First-principles data

TeO2 (space group P-421m) by r2SCAN+D4 -> ε_s 15.6 [experimental value: TeO2 (P41212): static permittivity 23.4 (single crystal, 298 K)]
Mg2TiO4 (space group R3m) by r²SCAN -> ε_s 11.8 [experimental value: Mg2TiO4 (phase not stated): static permittivity 14 (ceramic, at 1 MHz)]
Bi2O3 (bismuth trioxide) (space group No. 114) by r²SCAN -> ε_s 33.7 [experimental value: Bi2O3 (P21/c): static permittivity 18.2 (298 K, at 2 MHz)]
LiAu(OH)2 (space group No. 49) by r2SCAN+D4 -> ε_s 6.5
CsYHgSe3 (space group No. 63) by r2SCAN+rVV10 -> ε_s 12.6
Ba5O4(O2) (space group No. 8) by PBEsol -> ε_s 31.1
Sr3Cu2Sc2O5S2 (space group No. 139) by r²SCAN -> ε_s 45.8
Rb2LiLaF6 (space group No. 225) by r²SCAN -> ε_s 11.4
Lu2Zr3O9 (space group No. 2) by r²SCAN -> ε_s 20.7
NaBO2 (space group R-3c) by PBEsol -> ε_s 7.6
Cs2BiCl3F2 (space group No. 63) by r2SCAN+rVV10 -> ε_s 11.1
Hf5O7F6 (space group No. 51) by HSE06 -> ε_s 15.3
perite PbBiO2Cl by HSE06 -> ε_s 30.7
double perovskite strontium aluminum tantalate by r²SCAN -> ε_s 23.3 [experimental value: static permittivity 12]
CoTaO4 (space group No. 109) by r²SCAN -> ε_s 25.1
Cs2InF5 (space group No. 65) by r²SCAN -> ε_s 9.2
LiLuO2 (space group No. 141) by HSE06 -> ε_s 22.5
KScOsO6 (space group No. 216) by r²SCAN -> ε_s 40.5
KMgAs (space group No. 129) by r²SCAN -> ε_s 10.6
BaYCuSe3 (space group No. 63) by r2SCAN+rVV10 -> ε_s 14.2
GeB2O5 (space group No. 33) by r²SCAN -> ε_s 4.1
defect chalcopyrite cadmium indium telluride by r2SCAN+rVV10 -> ε_s 11.5
LiBr3·2H2O (space group No. 1) by r2SCAN+rVV10 -> ε_s 6.8
hexagonal antiperovskite Ba3SbN (space group No. 194) by r2SCAN+rVV10 -> ε_s 32.5
PdTeIBr (space group P-1) by r2SCAN+rVV10 -> ε_s 26.9
Sc2(HPO3)3 (space group P63/m) by r²SCAN -> ε_s 5.8
calcite-type InBO3 (space group R-3c) by r²SCAN -> ε_s 9.4
TaOCl2 (tantalum oxydichloride) (space group No. 12) by r2SCAN+rVV10 -> ε_s 24.1
ZnBe3Te4 (space group No. 115) by r²SCAN -> ε_s 8.8
LiBO2 (space group P21/c) by r2SCAN+rVV10 -> ε_s 5.2
wurtzite GaAs (space group P63mc) by HSE06+D3 -> ε_s 11.8 [experimental value: GaAs (zincblende, F-43m): static permittivity 12.8]
LuAlO3 (space group Pnma) by r2SCAN+rVV10 -> ε_s 15.2 [experimental value: LuAlO3 (orthorhombic, Pnma): static permittivity 12 (film, accumulation capacitance)]